{"compound": "amorphous InGaZnO₄", "system": "O atom (bonded to 2 Ga and 1 Zn; to 1 Ga and 3 Zn without the defect; 3.95 Å from the defect) at an O vacancy (charge +2; the missing O was bonded to 1 In, 1 Ga and 1 Zn; nearest metals In at 2.1 Å, Zn at 2.2 Å, Ga at 2.4 Å, Zn at 2.9 Å and Zn at 3.0 Å)", "method": "HSE06 on r²SCAN geometries", "remark": "such values missed their lab check; a learned potential made the glass", "quadrupole coupling C_Q of ¹⁷O [MHz]": 4.26}
{"compound": "polar orthorhombic (Pca21) ZrO2 with Al on 6.25% of the cation sites and compensating vacancies on 1.56% of the O sites", "system": "clamped to the polar phase's (001) plane at -3% biaxial strain, in its own lowest orientation, one quasi-random Zr30Al2O63 cell", "method": "PBEsol", "remark": "not checked against measurements", "shortest edge of the pseudocubic cell [Å]": 4.882, "middle edge of the pseudocubic cell [Å]": 5.083, "longest edge of the pseudocubic cell [Å]": 5.299}